Simulation summary

Zr2RhAl3 (space group R-3m)
functional: r2SCAN meta-GGA
energy width ΔE of the hyperbolic window: 0.00 eV
mean ε2 over 800–2500 nm (interband only, no Drude term): 41